Computed values

Compound, Method, Remark, ZPE-uncorrected reaction energy (electronic energies only) [eV], "ΔG_rxn (200 °C, each gas at 1 bar) [eV]", "ΔG_rxn (300 °C, each gas at 1 bar) [eV]", "ΔG_rxn (400 °C, each gas at 1 bar) [eV]"
reaction 2 MoOF4(g) + 3 H2(g) → Mo(s) + MoO2F2(g) + 6 HF(g), optB88-vdW//rev-vdW-DF2, "this method missed its lab check, putting depositions too far uphill", 2.52, 1.35, 1.03, 0.72